{"compound": "α-lithium oxide", "system": "+2.25% shear, axes [001] and [110]", "method": "rigid-ion Morse (force field)", "E(ε) − E(0) [meV per atom]": 0.876, "shear component of the stress tensor [GPa]": 1.514}
{"compound": "ordered Si₀.₅Ge₀.₅", "space_group": "Imm2, #44", "system": "(001) plane strained biaxially by -2.4%, remaining dimensions unchanged", "method": "GFN1-xTB (tight binding)", "E(ε) − E(0) [meV per atom]": 15.96, "mean biaxial stress (tension positive) [GPa]": -4.646}